First-principles data

HfV2O6 (space group C2/m) by r2SCAN+U => average volume per atom 13.6 Å3/atom
Eu2IrGa3 (space group P63/mmc) by DFT-r2SCAN (remark: the magnetic order is undecided) => largest site-resolved magnetic moment 6.78 μB, Js 0.00 T, Fermi-level spin polarization magnitude 0.00 %, E(lowest non-FM order) − E(FM) -2 meV per magnetic atom